r²SCAN predicts that Hf2ZrAl (P4/mmm) has an imaginary part of the interband dielectric function at 0.5 eV of 62, an imaginary part of the interband dielectric function at 0.75 eV of 59, an imaginary part of the interband dielectric function at 1 eV of 55, an imaginary part of the interband dielectric function at 1.25 eV of 41, an imaginary part of the interband dielectric function at 1.5 eV of 31 and an imaginary part of the interband dielectric function at 2 eV of 26. r2SCAN+rVV10 predicts that Pt$_{2}$La$_{6}$AsSe$_{3}$ (C2/m, no. 12) has an imaginary part of the interband dielectric function at 3 eV of 4.8 and an imaginary part of the interband dielectric function at 5 eV of 7.8. r²SCAN gives SnInCa$_{2}$ (Fm$\bar{3}$m, no. 225) an imaginary part of the interband dielectric function at 0.5 eV of 36, an imaginary part of the interband dielectric function at 0.75 eV of 24, an imaginary part of the interband dielectric function at 1 eV of 18, an imaginary part of the interband dielectric function at 1.25 eV of 18, an imaginary part of the interband dielectric function at 1.5 eV of 14 and an imaginary part of the interband dielectric function at 2 eV of 9.4. r²SCAN predicts that Al$_{7}$Pd$_{3}$ (Im$\bar{3}$m, no. 229) has an imaginary part of the interband dielectric function at 0.5 eV of 87, an imaginary part of the interband dielectric function at 0.75 eV of 44, an imaginary part of the interband dielectric function at 1 eV of 32, an imaginary part of the interband dielectric function at 1.25 eV of 20, an imaginary part of the interband dielectric function at 1.5 eV of 24 and an imaginary part of the interband dielectric function at 2 eV of 26. r²SCAN predicts that MoV (Imma, no. 74) has an imaginary part of the interband dielectric function at 3 eV of 21 and an imaginary part of the interband dielectric function at 5 eV of 17. r²SCAN predicts that NiLaSi$_{3}$ (I4mm, no. 107) has an imaginary part of the interband dielectric function at 3 eV of 19 and an imaginary part of the interband dielectric function at 5 eV of 11. r²SCAN gives Cu$_{2}$Mg$_{3}$ (P$\bar{3}$m1, no. 164) an imaginary part of the interband dielectric function at 0.5 eV of 33, an imaginary part of the interband dielectric function at 0.75 eV of 25, an imaginary part of the interband dielectric function at 1 eV of 14, an imaginary part of the interband dielectric function at 1.25 eV of 18, an imaginary part of the interband dielectric function at 1.5 eV of 20 and an imaginary part of the interband dielectric function at 2 eV of 13. r²SCAN predicts that CuBaP (P6$_{3}$/mmc, no. 194) has an imaginary part of the interband dielectric function at 3 eV of 9.3 and an imaginary part of the interband dielectric function at 5 eV of 6.3.